Simulation summary

bilayer of CdI2-type ZnBr2 on PtSe2 with parallel layers in AbC/BcA stacking, sites lettered from the bottom, anions in capitals, strained to a common lattice by optB86b-vdW (remark: not checked against measurements) → calculated energy gap 1.4 eV
amorphous SiO2 with a surface OH density of 4.1 nm⁻², band of the antisymmetric C-H stretch of CH3 bonded to N (mixed with the symmetric C-H stretch of CH3 bonded to C; antisymmetric C-H stretch of CH2 bonded to C and N; the lower in wavenumber of 2 such; one mode per cell) at the reacting site after the step (O)2Hf(NEtMe)2* + H2O → (O)2Hf(NEtMe)(OH)* + HNEtMe (earlier: Hf(NEtMe)4 binds at O-H and loses NEtMe as HNEtMe, then the grafted group loses NEtMe as HNEtMe to another O-H), 1.5 nm² cell by PBEsol (remark: not checked against measurements; one small patch, and a learned potential made the glass; the product may have lower forms; rough, from few k-points) → IR band intensity per simulation cell (sum over both field directions parallel to the surface) 2.3 km/mol
gaseous ScH(iPr)2, name: hydridodiisopropylscandium by binary-encounter-Bethe (BEB) theory on Hartree-Fock orbitals with an ωB97M-V threshold (remark: not checked against measurements) → total ionization cross section at an incident electron energy of 50 eV 20.1 Å², total ionization cross section at an incident electron energy of 70 eV 21.0 Å², total ionization cross section at an incident electron energy of 100 eV 20.3 Å², total ionization cross section at an incident electron energy of 200 eV 15.9 Å², total ionization cross section at an incident electron energy of 500 eV 9.23 Å², total ionization cross section at an incident electron energy of 1000 eV 5.57 Å²
bare CoSi2(111), ending in a Si-Co-Si trilayer, ordered monolayer of the thiol C18H38S (R-SH → RS* + ½ H2, R = octadecyl), 5.47 molecules per nm², 2 per cell by rev-vdW-DF2 → number of tail bonds in the gauche conformation 0 per cell, ⟨N_bonds⟩ (molecule–surface) 2 per molecule, average S(molecule)–Si(surface) bond distance 2.24 Å, average S(molecule)–Co(surface) bond distance 2.36 Å
diamond cubic Si in Fd-3m, Zn on Si's site next to interstitial Co, net spin 0 μB at charge +1 and 1 μB at charge 0 by DD-r2SCAN (remark: may be a broken-symmetry spin state; the spin is unsure; such values missed their lab check) → effective vibrational quantum ħΩ at charge +1 along the generalized coordinate Q between charge states +1 and 0 19 meV, Franck–Condon shift d_FC in charge state 0, from the geometry of charge state +1 0.10 eV, S_HR in charge state 0, from the geometry of charge state +1 4.5, effective vibrational quantum ħΩ at charge 0 along the generalized coordinate Q between charge states +1 and 0 22 meV
m-HfO2, N–Zr complex (N_{O}–Zr_{Hf}), charge 0, spin 1/2, on the O site with 3 Hf at a mean 2.08 Å, about C1 symmetry, nucleus: O with 1 Zr at 2.04 Å and 2 Hf at 2.05 to 2.15 Å, 2.79 Å from the atom with the most spin by HSE06 (remark: this charge is never the stable one) → Fermi contact hyperfine coupling a_iso of ¹⁷O -11.4 MHz, anisotropic part b of the ¹⁷O hyperfine interaction (A∥ = a_iso + 2b) -5.46 MHz, local spin population from Voronoi analysis 0.032 electrons, s-orbital spin population in the atom's PAW sphere 0.002 electrons, p contribution to the site's PAW-sphere spin magnetisation 0.027 electrons
pristine Ru(0001) slab, band of the Ru-O stretch of O bonded to Mo and Ru (mixed with the Mo-Cl stretch of Cl bonded to Mo; one mode per cell) at the reacting site after the step MoO2Cl2 → MoOCl2* + O*, 1.0 nm² cell by PBEsol (remark: such values missed their lab check in r2SCAN+rVV10; the product may have lower forms) → harmonic frequency ω 382 cm^-1
O diffusion along the coincidence interface of Ir(111) with O-terminated α-quartz SiO2(0001), matched at 13:4 surface cells, rotated by 13.9°, SiO2 strained by -0.4% and -0.4% by r2SCAN (remark: this method missed its lab check; an idealized interface; metastable, as the host can rebuild around the defect) → energy difference between interstitial O and the most stable state of O there 0.00 eV
the aqueous cleavage of the Nb-O bond of NbO(OH)2-ONbO(OH)2 (a cluster model of Nb2O5) by HCl, 3 further explicit waters, etchant at 1 mol/L, its parts already together, a path on which the metal first binds the new group by r2SCAN-D4/SMD//B3LYP-D4 (remark: this method missed its lab check; the change with temperature is unreliable; the metal has fewer neighbors than in many solids, so may react far more easily than its film; the metal may hold too few waters; ωB97M-V's barriers on metals are below measured ones; forms with a further bridge, which can be much lower, were left out) → base-10 logarithm of the per-bond Eyring rate in s⁻¹ at 80 °C and a pre-associated etchant concentration of 1 mol L⁻¹ 7.6
reaction Ti(CH3)2Cp2* + H* → Ti(CH3)Cp2* + CH4* on Si/Ti-terminated C54-TiSi2(131) (axes a < b < c) by RPBE//rev-vdW-DF2 (remark: only an estimate, as no saddle converged) → activation energy E_a (reference: reactants adsorbed separately) 0.61 eV
bare Ta(110), O atom (bonded to C, and to 2 Ta of the surface) of intact adsorbed hexafluoroacetylacetone (enol), coverage 0.81 per nm² by r2SCAN on r2SCAN+rVV10 geometries → Bader charge on O in the ground state -1.18 e, final-state Bader charge of O, including the core-hole charge -0.75 e, gain in QTAIM electron population of the adsorbate due to the core hole (exaggerates the charge transfer) 0.61
near-interface N_O after H addition in a stack of amorphous Al2O3 on (001)-oriented bixbyite In2O3, 2.5 Å into the bixbyite In2O3 from interface 1 by r2SCAN (remark: one site in one model; the passivant doesn't stay bonded at the defect; includes a wider rearrangement of the stack; an unsure charge correction; its depth differs with its charge; the same calculation in HSE06 missed its lab check) → (+5/0) charge-transition level measured from the valence-band top of bixbyite In2O3 0.84 eV